1. Ni₄MnCu₃ in I4/mmm, No. 139, (001)-plane biaxial strain: +1.5%: DFT-PBE strain normal to the (001) plane -2.195 %
2. TiVO₄ in P4̄2₁m, No. 113, (001)-plane biaxial strain: +1.5%: DFT-PBEsol strain normal to the (001) plane -0.996 %
3. CuBiOTe in P4/nmm, -0.5% biaxial strain in the (001) plane: DFT-PBE strain normal to the (001) plane 0.542 %
4. PdNi₆Al in P4/mmm, No. 123, (001)-plane biaxial strain: -1.6%: DFT-PBEsol strain normal to the (001) plane 2.039 %
5. GaN₅O₁₄ in I4̄, No. 82, (001)-plane biaxial strain: +4.5%: r2SCAN+D3(BJ) strain normal to the (001) plane -3.474 %
6. La₂Sb in I4/mmm, No. 139, (001)-plane biaxial strain: -1%: DFT-PBE strain normal to the (001) plane 0.628 %
7. YCu4Al8 in I4/mmm, +1.5% biaxial strain in the (001) plane: DFT-PBEsol strain normal to the (001) plane -0.773 %
8. L10 TiGa, (001)-plane biaxial strain: +2.4%: DFT-PBEsol (remark: doubtful) strain normal to the (001) plane -2.308 %
9. Pb₅STe₄ in I4/mmm, No. 139, (001)-plane biaxial strain: +1%: DFT-PBEsol strain normal to the (001) plane -0.115 %
10. HfTa₂Nb₂N₅ in I4mm, No. 107, (001)-plane biaxial strain: -0.75%: DFT-PBEsol strain normal to the (001) plane 0.355 %
11. Cd₄HgTe₅ in I4̄, No. 82, (001)-plane biaxial strain: +2%: DFT-PBEsol strain normal to the (001) plane -2.761 %
12. defect chalcopyrite zinc gallium selenide, (001)-plane biaxial strain: +1%: DFT-PBE strain normal to the (001) plane -0.930 %
13. CaCu2O2 in I41/amd, +2% biaxial strain in the (001) plane: DFT-PBE (remark: doubtful) strain normal to the (001) plane -1.357 %
14. LuNi₂Si₂ in I4/mmm, No. 139, (001)-plane biaxial strain: -2%: DFT (r2SCAN) strain normal to the (001) plane 1.911 %
15. NiPtAg2Cu4 in P4/mmm, +1.2% biaxial strain in the (001) plane: DFT-PBEsol strain normal to the (001) plane -1.735 %
16. tetragonal tungsten(VI) oxide in P4/nmm, No. 129, (001)-plane biaxial strain: -3%: DFT-PBEsol strain normal to the (001) plane 3.413 %